When the S–Ag complex (S_O–Ag_Zn) in wurtzite zinc(II) oxide (net charge -1 e) is calculated with r2SCAN meta-GGA, the Bader charge of Zn (one atom 3.8 Å from the defect's centre) is 1.26 e, the Bader charge of Zn (one atom 3.9 Å from the defect's centre) is 1.26 e, the Bader charge of O (mean over 2 atoms 4.4 Å from the defect's centre) is -1.27 e, the Bader charge of O (one atom 5.0 Å from the defect's centre) is -1.28 e and the Bader charge of O (one atom 5.3 Å from the defect's centre) is -1.28 e.